crystal	system	functional	remark	result
adsorbed BF2 on Mo(321) with preadsorbed B at 23.4 atoms/nm²	slab cell with a surface area of 1.11 nm²	rev-vdW-DF2	this method missed its lab check on clean surfaces; the layer has a lower arrangement that the search missed	formation energy (gas-phase references: HF, BH3, H2) -3.73 eV; adsorption energy penalty vs. the clean surface (positive = weaker binding) -0.18 eV
O adsorbed on the Ru(10-15) surface with 1.8 preadsorbed EtCp ligands per nm²	slab cell with a surface area of 1.69 nm²	r²SCAN+rVV10//rev-vdW-DF2	the same calculation in rev-vdW-DF2 missed its lab check on clean surfaces	formation energy (reference species: H2O(g), H2(g)) -1.03 eV